crystal & case & theory & remark & result \\
\hline
Ru(acac)2(CO)$_{2}$* → Ru(acac)2(CO)* + CO* step on ruthenium (10$\bar{1}$5) bearing 5.9 adsorbed Al atoms per nm² & 1.69 nm² cell, acac: acetylacetonate & RPBE//rev-vdW-DF2 & - & E$_{TS}$ − E$_{IS}$, with the adsorbed reactant as initial state 0.87 eV; E$_{TS}$ − E(gas-phase reactant) -0.56 eV \\
splitting of adsorbed RhO(hexafluoroacetylacetonate) into Rh(hexafluoroacetylacetonate)* and O* on Rh(100) & hfac: hexafluoroacetylacetonate & rev-vdW-DF2 & this method missed its lab check & E$_{TS}$ − E$_{IS}$, with the adsorbed reactant as initial state 0.52 eV \\
cleavage of adsorbed IrO(hfac) into surface-bound IrO and hexafluoroacetylacetonate fragments on Ir(100) & hfac: hexafluoroacetylacetonate & r2SCAN+rVV10//rev-vdW-DF2 & the same calculation in rev-vdW-DF2 missed its lab check; the saddle is mainly another motion than the bond's breaking & E$_{TS}$ − E$_{IS}$, with the adsorbed reactant as initial state 0.52 eV \\
H elimination step Mo(N(CH$_{3}$)$_{2}$)4(ad) → Mo(CH$_{3}$NCH$_{2}$)(N(CH$_{3}$)$_{2}$)3(ad) + H(ad) on O-modified Mo(321) (10.8 O adatoms/nm²) & 1.67 nm² cell & rev-vdW-DF2 & this method missed its lab check on clean surfaces' barriers; the layer rearranges into a higher form than its reference, and a lower one may exist & E$_{TS}$ − E$_{IS}$, with the adsorbed reactant as initial state 0.50 eV; E$_{TS}$ − E(gas-phase reactant) -2.73 eV; difference in gas-referenced transition-state energy between the covered and clean surfaces (covered − clean) 1.10 eV \\